Hf2TiNbN4 in R3m, (11-20) surface, 7.8 Å film / GGA-PBEsol / calculated electronic band gap: 0.00 eV
Hf5Te4(110) surface in No. 87, film thickness 22.5 Å / HSE06 / calculated electronic band gap: 0.00 eV
Mn3Fe9Co2Ni in Cm / HSE06 / calculated electronic band gap: 0.00 eV
LiCdBO3 in P-1, (110) surface, 13.1 Å film / GAM / calculated electronic band gap: 2.56 eV